Simulation summary

Compound  Space group  Theory  Static dielectric constant
ordered AlP<sub>0.2</sub>Sb<sub>0.8</sub>  I-4  DFT-PBEsol  13